r2SCAN+rVV10 gives Li3Ba2CdBi4 intermetallic (space group #115) an ε2^inter(0.5 eV) of 0.30, an ε2^inter(0.75 eV) of 1.2, an ε2^inter(1 eV) of 2.2, an ε2^inter(1.25 eV) of 3.3, an ε2^inter(1.5 eV) of 3.6 and an ε2^inter(2 eV) of 7.2.
DFT (r2SCAN) predicts that Sr10Si10O (space group Immm) has a R at λ = 450 nm of 35 %, a R at λ = 550 nm of 35 %, a R at λ = 633 nm of 38 % and a R at λ = 650 nm of 37 %.
DFT (r2SCAN) gives the tungsten ruthenium boride WRuB (space group #12) a W 5d PDOS at EF (states/eV/W atom) of 0.65, a Ru 4d PDOS at EF (states/eV/Ru atom) of 0.63 and a B 2p PDOS at EF (states/eV/B atom) of 0.10.
hybrid DFT (HSE06) predicts that NiTi2O2(PO4)2 (space group P21/c) has a calculated VBM–CBM gap of 4.55 eV.
DFT (r2SCAN) predicts that the yttrium nickel ruthenium boride YNiRuB2 (space group #119) has a R at λ = 450 nm of 45 %, a R at λ = 550 nm of 51 %, a R at λ = 633 nm of 51 % and a R at λ = 650 nm of 50 %.
DFT (r2SCAN) gives LaZr5 intermetallic (space group #187) a R at λ = 450 nm of 61 %, a R at λ = 550 nm of 64 %, a R at λ = 633 nm of 66 % and a R at λ = 650 nm of 66 %.
DFT (r2SCAN) predicts that Hf3Zn2Ga4 intermetallic (space group #12) has a Zn–Ga nearest-neighbor distance of 2.43 Å and a Hf–Ga nearest-neighbor distance of 2.88 Å.
DFT (r2SCAN) predicts that YPtAu2 intermetallic (space group #139) has an Au–Au nearest-neighbor distance of 2.91 Å and an Y–Pt nearest-neighbor distance of 2.91 Å.
DFT (r2SCAN) predicts that the americium niobium oxide AmNbO4 (space group #13) has an E above hull of 6 meV atom⁻¹, a cohesive energy Ec of 6.52 eV per atom, a calculated density of 8.52 g cm⁻³ and a formation energy with SOC of -3.199 eV per atom.
DFT (r2SCAN) predicts that the zinc beryllium selenide ZnBeSe2 (space group #8) has an electron effective mass of 0.27 m₀.
DFT (r2SCAN) predicts that ordered Hf0.5Ti0.5Ru (space group #123) has a formation energy from the elements of -0.82 eV per atom.
DFT (r2SCAN) gives the barium platinum copper antimonide BaPtCuSb2 (space group #129) a ρ × λ (worst axis) of 49.2 ×10⁻¹⁶ Ω m².
r2SCAN+rVV10 predicts that Ba5BiAt5 (space group #12) has a Ba 5p electron count per atom (filled states) of 5.9, an occupied Ba 5p band center relative to the Fermi level of -15.28 eV, a Bi 6s electron count per atom (filled states) of 1.8, an occupied Bi 6s band center relative to the Fermi level of -10.69 eV, a Bi 6p electron count per atom (filled states) of 4.9 and an occupied Bi 6p band center relative to the Fermi level of -2.21 eV.
r2SCAN+U+rVV10 shifted to the HSE06 gap gives the cesium promethium manganese bromide CsPmMnBr6 (space group #149) (remark: 4f levels left out) a photon energy hν at the 1 per micron onset of direct absorption of 4.81 eV, a calculated excess of the optical onset over the energy gap of 0.15 eV, a photon energy hν at the 10 per micron onset of direct absorption of 5.55 eV, a direct optical absorption coefficient α at λ = 589 nm of 0.00 per μm and an ideal solar cell efficiency η (thickness L = 0.5 μm, direct absorption) of 0.0 %.
r2SCAN+U predicts that the vanadium molybdenum fluoride V2MoF8 (space group #12) has a V–F nearest-neighbor distance of 1.93 Å and a Mo–F nearest-neighbor distance of 2.06 Å.
DFT (r2SCAN) predicts that TiFe2Ni9 intermetallic (space group #123) has a C11 of 302 GPa, a C12 of 167 GPa, a C13 of 168 GPa, a C33 of 299 GPa, a C44 of 142 GPa and a C66 of 140 GPa.
DFT (r2SCAN) predicts that Y2RuAl3 intermetallic (space group #166) has an unscreened Drude plasma energy of 4.01 eV, a lowest unscreened intraband plasma energy over electric-field directions of 3.89 eV, an energy of the lowest plasmon mode of 15.65 eV, a −Re(ε)/Im(ε) at a wavelength of 633 nm of 0.30, an αs (opaque sample) of 41 % and a visible light transmission (VLT) through a 10 nm film of 31 %.
r2SCAN+U gives the strontium calcium iron oxide SrCaFe2O5 (space group #33) a largest on-site spin moment (sphere-integrated) of 3.88 Bohr magnetons, an average spin splitting in the highest 1 eV of occupied states of 0.009 eV, a splitting between spin-up and spin-down bands averaged over the bottom 1 eV of empty states of 0.008 eV and a relative energy of the lowest-lying non-altermagnetic spin structure (lowest altermagnet taken as zero) of 16 meV per magnetic atom.
DFT (r2SCAN) gives Mg8AgZn2 (space group Immm) a L* value of 92, a color coordinate a* of 0.00, a CIELAB yellow-blue coordinate b* of -1 and a CIELAB chroma C* of 1.
DFT (r2SCAN) gives PdAu2Zn intermetallic (space group #123) a Fermi-level density of states g(EF) in the presence of SOC of 0.17 per eV per atom.
DFT (r2SCAN) gives Ni2Ir intermetallic (space group #63) a formation energy from the elements of 0.08 eV per atom.
DFT (r2SCAN) gives Dy3Tl5 (space group Cmcm) a Dy 5d electron count per atom (filled states) of 2.1, an occupied Dy 5d band center relative to the Fermi level of -2.11 eV, a Tl 6s electron count per atom (filled states) of 1.3, an occupied Tl 6s band center relative to the Fermi level of -6.74 eV, a Tl 6p electron count per atom (filled states) of 2.0 and an occupied Tl 6p band center relative to the Fermi level of -2.57 eV.
r2SCAN shifted to the HSE06 gap predicts that NaAgZrS3 (space group P21/m) has a principal index of refraction at λ = 589 nm with vibration direction 38° from c of 2.51, a nb(589 nm) of 2.86 and a refractive index at 589 nm for light polarized at 52° to a of 2.87.
r2SCAN+rVV10 shifted to the HSE06 gap predicts that the thallium strontium bromide Tl2SrBr4 (space group #12) has a photon energy hν at the 1 per micron onset of direct absorption of 3.99 eV, a calculated excess of the optical onset over the energy gap of 0.00 eV, a photon energy hν at the 10 per micron onset of direct absorption of 4.48 eV, a direct optical absorption coefficient α at λ = 589 nm of 0.00 per μm and an ideal solar cell efficiency η (thickness L = 0.5 μm, direct absorption) of 0.0 %.
DFT (r2SCAN) predicts that the lead platinum neptunium oxide PbPtNpO6 (space group #163) has a volume per atom of 15.1 Å³/atom.
DFT (r2SCAN) predicts that Y3BeCrS7 (space group P63) has an electron effective mass mn* (density of states) of 5.0 m₀, an effective DOS Nc (T = 300 K) of 2.8e+20 cm⁻³, an E(next same-spin CB) − E(lowest CB) of 0.00 eV, a mh* of 1.0 m₀, a mh* (DOS) of 1.3 m₀ and a Nv at 300 K of 3.6e+19 cm⁻³.
r2SCAN+U predicts that K2Ni2TeO6 (space group #12) has a Ni NQCC (absolute value) of 3.62 MHz, a highest NQR transition frequency for Ni of 1.84 MHz, a main component Vzz of the EFG tensor at Te of 3.92 ×10²¹ V/m² and a (Vxx − Vyy)/Vzz at the Te site of 0.02.
r2SCAN+U gives FeAs2O7 (space group #5) a main component Vzz of the EFG tensor at Fe of -0.52 ×10²¹ V/m², a (Vxx − Vyy)/Vzz at the Fe site of 0.50, a main component Vzz of the EFG tensor at As of 9.80 ×10²¹ V/m², a (Vxx − Vyy)/Vzz at the As site of 0.14, an As NQCC (absolute value) of 73.7 MHz and a highest NQR transition frequency for As of 36.9 MHz.
DFT (r2SCAN) predicts that the palladium copper antimonide Pd8CuSb2 (space group #71) has a ħω_p of 4.51 eV, an rms band velocity at the Fermi level of 6.37 ×10⁵ m/s, a product of electrical resistivity ρ and carrier mean free path λ of 16.0 ×10⁻¹⁶ Ω m², a lowest plasma frequency ωp of 4.05 eV, a highest plasma frequency ωp in any direction of 4.87 eV and a resistivity scaling figure of merit ρλ for the best axis of 13.6 ×10⁻¹⁶ Ω m².
DFT (r2SCAN) predicts that Y4AgIn3 (space group P4/mmm) has an unscreened Drude plasma energy of 3.17 eV, a lowest unscreened intraband plasma energy over electric-field directions of 2.74 eV, an energy of the lowest plasmon mode of 12.15 eV, a −Re(ε)/Im(ε) at a wavelength of 633 nm of 0.06, an αs (opaque sample) of 43 % and a visible light transmission (VLT) through a 10 nm film of 22 %.
r2SCAN+rVV10 predicts that K2TlUTe4 (space group P2/m) has a U–Te nearest-neighbor distance of 3.00 Å, a Tl–Te nearest-neighbor distance of 3.25 Å and a K–Te nearest-neighbor distance of 3.42 Å.
r2SCAN+rVV10 gives Ba2CuTeS5 (space group #36) an average partial charge on barium by Bader partitioning of 1.48 e, an average partial charge on copper by Bader partitioning of 0.62 e, an average partial charge on tellurium by Bader partitioning of 1.22 e and an average partial charge on sulfur by Bader partitioning of -0.96 e.